* conversion of the ring species cyclo[C(CCH₃)CHCH(O)CHCH]* to cyclo[C(CCH₂)CHCH(O)CHCH]* with release of H* onto Ru(101̄1): harmonic transition-state theory on rev-vdW-DF2 (remark: this method missed its lab check on barriers) log10 of the forward rate constant in s⁻¹ (200 °C) 9.9, log10 of the forward rate constant in s⁻¹ (300 °C) 10.4, log10 of the forward rate constant in s⁻¹ (400 °C) 10.7, log10 of the backward rate constant in s⁻¹ (300 °C, per site at unit coverages) 6.9
* Ga(NH₃)Cl₃ crystal, molecular crystal, space group Pbca, 8 formula units per primitive cell, hypothetical packing copied from the Al analogue: r2SCAN-D4//rev-vdW-DF2 (remark: the same calculation in rev-vdW-DF2 missed its lab check on differences between like compounds; a free molecule has an imaginary mode) static sublimation energy (no vibrations) 110.9 kJ/mol, sublimation enthalpy at 298 K 105.9 kJ/mol, D4 dispersion part of the static sublimation energy 32.2 kJ/mol
* hydrolysis of the Si–N bond in the silicon nitride cluster model Si(NH₂)₂F-NHSiH₃ by water in aqueous solution, 6 further explicit waters, in pure water, associative path: B3LYP-D4/C-PCM (remark: this method missed its lab check; ωB97M-V's Si-N barriers are far below those from measured etch rates) Gibbs energy rise at 25 °C (between the two points that set ωB97M-V's barrier) 53.7 kJ/mol
* the aqueous half-reaction [V(OH)(H2O)5]²⁺ + e⁻ ⇌ [V(OH)(H2O)5]⁺: ωB97M-V/SMD//B3LYP-D4 with no outer waters and a literature proton hydration energy (remark: this method missed its lab check; the method's mean absolute error on like measurements is 0.49 V) standard reduction potential vs SHE -0.30 V
* reaction cyclo[CH2CH2CH2CH2CH2CH2]* → cyclo[CH2CH2CH2CH2CH2CH]* + H* on Si-terminated hexagonal MoSi2(10-11): harmonic transition-state theory on r2SCAN+rVV10//rev-vdW-DF2 (remark: the same calculation in rev-vdW-DF2 missed its lab check on barriers) log10 of the forward rate constant in s⁻¹ (200 °C) -2.6, log10 of the forward rate constant in s⁻¹ (300 °C) 0.0, log10 of the forward rate constant in s⁻¹ (400 °C) 1.8, log10 of the backward rate constant in s⁻¹ (300 °C, per site at unit coverages) -3.6, log10 of the reaction probability per collision from the gas (300 °C) -11.4
* Ni₂Ga in P6₃/mmc, r2SCAN structure: GGA-PBEsol (remark: the lattice has imaginary phonons at 295 K in one or more functionals) mean Fermi velocity 4.89 ×10⁵ m/s
* Pca2₁ ZrO₂ with 3.12% Mg on cation sites, compensated by vacancies on 1.56% of O sites, (111) film at +1% biaxial strain, one quasi-random Zr31MgO63 cell, single domain, axis 1 the long one and 3 along the polarization as counted from fluorite: r2SCAN+rVV10 (remark: not checked against measurements) piezoelectric constant e33 -1.36 C/m², piezoelectric constant e31 -1.81 C/m², piezoelectric constant e32 -1.87 C/m², piezoelectric constant e15 -0.28 C/m², piezoelectric constant e24 0.72 C/m²
* gas-phase reaction Mo(CO)5 + Si(NH2)(OSiH3)3 → MoH(NHSi(OSiH3)3)(CO)5, second reactant: a molecular model of an amino group on oxide; surface modeled: silicon oxynitride: ωB97X-D3(BJ) activation entropy at 298 K and 1 bar (from separated reactants, singlet path) -192.7 J/(mol K), zero-point contribution to the activation enthalpy (from separated reactants, singlet path) -10.0 kJ/mol
* cyclo[CH2CH2CH2CH2CH2] adsorbed on Si-terminated C49-TiSi2(021) (axes a < c < b): rev-vdW-DF2 zero-point energy change on adsorption 0 eV, net Bader charge on the adsorbate -0.06 e, work function change on adsorption (one adsorbate per 1.36 nm²) -0.08 eV, highest harmonic wavenumber of the adsorbate 2992 cm-1
* amorphous multicomponent oxide with In, Ga and Zn cations in a mole ratio of 3:1:2, 12 non-hydroxyl O atoms (those within 4 Å of the defect) at interstitial H (charge -1; as a hydroxyl; nearest metals In at 2.6 Å, In at 2.6 Å, Ga at 2.7 Å, Zn at 2.8 Å and In at 3.1 Å): r²SCAN (remark: not checked against measurements; a learned potential made the glass; it may ionize in a larger cell; metals trap two of the electrons, and in HSE06 such forms are almost never as stable as charge +1; without the cell's charged background, about 0.2 eV higher per unit of positive charge) mean initial-state O 1s binding-energy shift (relative to the same atoms without the defect) -0.18 eV
* hydroxylated α-Al2O3(0001), with 15.3 bridging OH per nm², etch step *Al + *OH + HF(g) → *Al-F + H2O(g) (HF turning OH into H2O), 1.37 nm² cell: transition-state theory on rev-vdW-DF2//r2SCAN+rVV10 (remark: not checked against measurements; a lower path may exist) log10 of the rate of crossing the barrier in s⁻¹ (from the gas at 1 Torr, per free site, 250 °C) -6.4, log10 of the rate of crossing the barrier in s⁻¹ (from the gas at 1 Torr, per free site, 600 °C) -2.6, log10 of the rate constant of crossing the barrier in s⁻¹ (from the adsorbed state, 25 °C) -17.6, log10 of the rate constant of crossing the barrier in s⁻¹ (from the adsorbed state, 250 °C) -4.3, log10 of the rate constant of crossing the barrier in s⁻¹ (from the adsorbed state, 600 °C) 2.7
* 6-atom titanium nucleus on the surface of monolayer WS₂, unreacted with the surface: HSE06+D3(BJ)//r2SCAN+rVV10 (remark: the same calculation in r2SCAN+rVV10 missed its lab check; rests on an intact structure that is metastable against reacting with the surface; the program warned about an electronic state) energy of the heaped or upright form less the flat-lying form -0.39 eV
* amorphous Ga-Zn oxide (Ga:Zn = 1:5), Ga atom (neighbours O at 1.82, 1.86, 1.86 and 1.91 Å; nearest metal Zn at 2.82 Å; 2.09 Å from the defect) at an O vacancy (charge +1; the missing O was bonded to 2 Ga and 1 Zn; nearest metals Ga at 1.6 Å, Zn at 1.8 Å, Ga at 2.1 Å, Zn at 3.4 Å and Zn at 3.4 Å): r²SCAN (remark: not checked against measurements; a learned potential made the glass; this method's Ga and In couplings were 30 to 70% too small in two measured radicals; the isotropic part lacks core polarization; this form is never the stable one in HSE06) isotropic ⁶⁹Ga hyperfine coupling -28.2 MHz, principal ⁶⁹Ga hyperfine value (smallest in size) -27.9 MHz, principal ⁶⁹Ga hyperfine value (middle in size) -28.1 MHz, principal ⁶⁹Ga hyperfine value (largest in size) -28.7 MHz
* Au at the Σ9 (221)[1-10] symmetric tilt grain boundary in fcc Cu, one solute atom per 0.77 nm²: RPBE (remark: the same calculation in r2SCAN missed its lab check) segregation energy from a substitutional site in bulk Cu (negative if bound) (most stable site) -0.17 eV
* a-SiO₂ (4.1 OH/nm²), surface O atom (bonded to Si, and to Hf of the adsorbate; 0.7 Å below the adsorbate-free surface's top heavy atom; one of 2 alike) beside the adsorbed product of the step O-H* + O-Hf(MeCp)2(OMe)* → (O)2Hf(MeCp)2* + MeOH (earlier: Hf(MeCp)2Me(OMe) binds at O-H and loses Me as CH4), coverage 0.69 per nm²: r2SCAN ΔSCF on r2SCAN+rVV10 geometries (remark: its lab check passed, but had no case like this; one small patch, and a learned potential made the glass; the surface is metastable, as it has a lower form; the product may have lower forms) core-level O 1s binding energy (from the vacuum level of the adsorbate-free surface, calibrated to one measured line) 536.47 eV, core-level O 1s binding-energy shift (relative to the substrate's own line) -1.73 eV, initial-state part of the O 1s shift (relative to the substrate's own line) -1.03 eV, final-state (screening) part of the O 1s shift (relative to the substrate's own line) -0.70 eV
* an isolated pair of neutral Sr and Pb atoms, lowest electronic state found, head-on collision, by centre-of-mass energy: scalar-relativistic CCSD(T) (remark: not checked against measurements; lacks spin-orbit coupling, which matters here) distance of closest approach (at 1 eV) 2.475 Å, distance of closest approach (at 3 eV) 2.271 Å, distance of closest approach (at 10 eV) 1.924 Å, distance of closest approach (at 30 eV) 1.602 Å, distance of closest approach (at 100 eV) 1.264 Å